crystal & space group & functional & remark & E_f [eV atom⁻¹] & lab value \\
\hline
Co1 Gd1 In5 & P4/mmm & GGA-PBEsol & - & -0.32 & - \\
Mg2 Pb3 Se2 Te3 & R3m & GGA-PBEsol & - & -0.63 & - \\
C1 N2 V2 W1 & I4/mmm & r²SCAN & doubtful: it includes the strain energy of another functional's geometry & -0.60 & - \\
Ba5 Zn6 & P-6m2 & rev-vdW-DF2 & doubtful: it includes the strain energy of another functional's geometry & -0.21 & - \\
Cu4 Mo1 Ti5 & P4/mmm & GGA-PBEsol & - & -0.08 & - \\
Co1 Fe1 Mn1 Ni1 & I-4m2 & RPA@PBEsol & doubtful: it includes the strain energy of another functional's geometry & 0.10 & - \\
Ag1 Cs3 K2 Sb2 & R-3m & r2SCAN+D3(BJ) & doubtful: it includes the strain energy of another functional's geometry & -0.55 & - \\
silver gallium selenide (AgGaSe2) & P3m1 & LDA & doubtful: it includes the strain energy of another functional's geometry & -0.26 & AgGaSe2 (I-42d): formation enthalpy -239.4 kJ/mol, or -0.6203 eV/atom (298 K, EMF) \\
Sc4GaC2Bi & P-6m2 & GGA-PBEsol & - & -0.66 & - \\
Ge1 Ni1 Pd1 & P4/nmm & LDA & - & -0.51 & - \\
C6H7NO3 & P2_1/m & r²SCAN & doubtful: it includes the strain energy of another functional's geometry & -0.32 & - \\
Mg3 Se2 Te4 Zn3 & Cm & GGA-PBEsol & - & -0.67 & - \\
AgZnInTe3 & Cm & GGA-PBEsol & - & -0.27 & - \\
Cu1 Ga2 P1 Se2 & I-4m2 & MS2 & doubtful: it includes the strain energy of another functional's geometry & -0.42 & - \\
Ag1 Rh2 & P-3m1 & GGA-PBEsol & - & 0.16 & - \\
Pt1 W8 & I4/mmm & LDA & doubtful: it includes the strain energy of another functional's geometry & 0.11 & - \\
C26H12Te8 & P-1 & rVV10 & - & 0.26 & - \\
B2 Ca1 O6 Y1 & R-3 & SevenNet-0 (machine-learned potential) & - & -2.81 & - \\
Al5 Bi7 Ga2 & R3m & revTPSS & doubtful: it includes the strain energy of another functional's geometry & 0.15 & - \\
NbMn4Mo5 & P4/mmm & GGA-PBEsol & - & 0.13 & - \\
TaCo & Pnma & LDA & doubtful: it includes the strain energy of another functional's geometry & -0.29 & - \\
C6 Hf1 Si4 Ta1 & Cm & LDA & doubtful: it includes the strain energy of another functional's geometry & 0.01 & - \\
Nb2 S6 Sn1 & C2/m & rVV10 & - & -0.90 & - \\
Ca1 Ir1 S6 Sr2 & P2_1/c & optB88-vdW & - & -1.47 & - \\